Calculated properties

formula	symmetry	functional	E_mix (ref. VCoGe and VCoSi, both F-43m) [meV per atom]
tetragonal V2Co2SiGe	P-4m2	PET-OMat-S (machine-learned potential)	0.667